α-cristobalite SiO2(101) with 4.9 single silanols per nm², reaction O-SiH2(SiH3)* + H2O → O-SiH2(OH)* + SiH4 (co-reactant's ligand exchange; following O-H* + Si3H8 → O-SiH2(SiH3)* + SiH4; the grafted Si is bonded to one O of the surface), 1.63 nm² cell by HSE06-D3(BJ)//r2SCAN+rVV10 with a ωB97M-V cluster correction (remark: not checked against measurements) → energy change on reactant adsorption (adsorbed minus separated) -0.71 eV, E(separated products) − E(separated reactants) -1.47 eV, energy of reaction with all products still adsorbed, relative to the isolated reactants -1.76 eV, energy required to desorb the gaseous product 0.29 eV
germanium (100) surface in the 2×1 reconstruction with one fluorine atom at each end of every dimer, etch step (*Ge)2(*GeF)GeF + Br2(g) → (*Ge)2GeBrF + *GeBrF (Br2 breaking the Ge-Ge dimer bond), simulation box with 1.28 nm² in-plane area by rev-vdW-DF2//r2SCAN+rVV10 (remark: not checked against measurements) → energy change on adsorption of the intact reactant (negative if bound) -0.29 eV, E(product) − E(separated reactants) -2.64 eV